| crystal | functional | remark | low-frequency dielectric constant |
|---|---|---|---|
| amorphous In73Si12Zn10Hf5 oxide | r2SCAN | a learned potential made the glass | 14.3 |
| amorphous Ga₀.₈₁Zn₀.₁₉O₁.₄₀₅ | r2SCAN | a learned potential made the glass | 11.0 |
| amorphous Si₀.₅Al₀.₂₈Mg₀.₁₃Ti₀.₀₉O₁.₇₃ | r2SCAN | a learned potential made the glass | 5.87 |
| amorphous Zn₀.₆₅In₀.₃₅O₁.₁₇₅ | r2SCAN | a learned potential made the glass | 14.0 |